Calculations on a Ga atom (bonded to 4 O; 3.52 Å from the defect) at interstitial H (charge -1; as H on metal; nearest metals In at 1.9 Å, Zn at 1.9 Å, In at 2.3 Å, Ga at 3.1 Å and In at 3.3 Å) in amorphous InGaZnO4 of low density (4.75 g/cm³) with LAK on r²SCAN geometries (remark: such values missed their lab check; a learned potential made the glass; usually not the lowest form at this charge; includes a lasting rearrangement of the glass) yield a ⁷¹Ga quadrupole coupling C_Q (eQV_zz/h) of 8.3 MHz.

Calculations on the Cu(100) surface carrying 1.0 adsorbed oxygen atoms per nm², with no termination before adsorption (surface area of 1.01 nm² per cell) with r²SCAN+rVV10 (remark: this method missed its lab check on level shifts) yield a Φ of 4.70 eV and a change in work function from the unmodified surface of 0.10 eV.

With harmonic transition-state theory on RPBE//rev-vdW-DF2, we obtain for Al(CH3)3(ads) → Al(CH3)2(ads) + CH3(ads) on RuAl(100) (Al termination, Ru precoverage 22.3 nm⁻²) (in-plane cell area 1.07 nm²) (remark: the program warned about an electronic state; an adsorbed state may be short-lived; it may split as it lands; the layer is metastable; no saddle was found on the path; may be too fast, as any rise to the separated fragments isn't counted) a log10 k_fwd (s⁻¹) at 200 °C of 13.0, a log10 k_fwd (s⁻¹) at 300 °C of 13.1 and a log10 k_fwd (s⁻¹) at 400 °C of 13.1.

With r²SCAN with HSE06 band edges, we obtain for S replacing O in alpha-alumina in R-3c (growth conditions chosen to minimise the dopant's formation energy, chemical potentials of 0 eV (S) and -3.44 eV (O) referenced to the elements) (remark: not checked against measurements) a defect formation energy at the valence band maximum (q = +2) of -0.06 eV, a defect formation energy at the valence band maximum (q = +1) of 1.59 eV, a defect formation energy at the valence band maximum (q = 0) of 3.59 eV and an energy of defect formation with the Fermi level at the gap centre of 3.59 eV.

With LAK on r²SCAN geometries, we obtain for an O atom (of a hydroxyl; neighbours Zn at 2.00 Å (which has 4 O), Zn at 2.11 Å (4 O), Zn at 2.14 Å (4 O); H at 0.972 Å; 0.97 Å from the defect) at interstitial H (charge +1; as a hydroxyl; nearest metals Zn at 2.4 Å, Zn at 2.5 Å, Zn at 2.5 Å, Zn at 2.6 Å and Zn at 2.6 Å) in amorphous Ga-Zn oxide (Ga:Zn = 1:5) (remark: such values missed their lab check; a learned potential made the glass) a C_Q (e²qQ/h) of ¹⁷O of -6.90 MHz and an asymmetry ηQ of the quadrupole coupling tensor of 0.10.

With DFT (PBEsol), we obtain for Ni2Ta9S6 in P-62m (r2SCAN structure) a ρλ along the a axis at constant λ of 145 ×10⁻¹⁶ Ω m², a (ρ₀λ)_c, constant mean free path of 22.1 ×10⁻¹⁶ Ω m² and a resistivity-mean free path product ρλ in the constant-λ approximation (from the orientationally averaged conductivity) of 50.8 ×10⁻¹⁶ Ω m².

Calculations on O at an interstitial site in amorphous Ga-Zn oxide (Ga:Zn = 1:1 at. ratio) (at a site where it rests at charge 0 as a peroxide ion, with O bonded to Zn at 1.99 Å, Ga at 2.01 Å, and O bonded to Ga at 1.89 Å) with DFT (r2SCAN) (remark: a learned potential made the glass; not checked against measurements, and a related check on crystals missed; one site in one model; includes a lasting rearrangement of the glass) yield a charge-state transition level (0/2-) referenced to the VBM of 0.54 eV.

With HSE06-D3(BJ)//r²SCAN+rVV10, we obtain for tricarbonyl(2,3-dimethylbutadiene)ruthenium adsorbed on non-crystalline TiO2 with 4.1 surface OH groups per square nanometer (A = 1.46 nm² per cell) (remark: not checked against measurements; one patch of a glass that a learned potential made) an adsorption energy of the intact molecule, negative when bound of -1.20 eV.